Computed values

ZrSiO4 (amorphous), reaction Zr-O + H2O → Zr-OH + H-O of one molecule with one Zr-O bond, at one 2.23 Å bond picked as typical, with the attacked Zr bonded to 7 O, and the leaving O to 4 Zr at angles of 97°, 109° and 140° to the bond, before the molecule comes; r²SCAN+rVV10 (remark: a learned potential made the glass); Bader effective charge of the Zr being attacked: 2.72 e; q_Bader(leaving O): -1.34 e
ZrO2 (amorphous), reaction Zr-O + H2 → Zr-H + H-O of one molecule with one Zr-O bond, at one 2.16 Å bond picked for a low product, with the attacked Zr bonded to 6 O, and the leaving O to 3 Zr at angles of 101° and 102° to the bond, with the molecule beside it, before it reacts; r²SCAN+rVV10 (remark: a learned potential made the glass; other bonds change too); Bader effective charge of the Zr being attacked: 2.63 e; q_Bader(leaving O): -1.33 e; Bader charge on the attacking H atom of the molecule: 0.03 e; net Bader charge on the transferring H: -0.06 e